{"compound": "Ti₂CN", "space_group": "R3̄m", "system": "(101̄0) surface plane, d_slab = 4.3 Å", "method": "PW91", "E_vac − E_F [eV]": 3.65}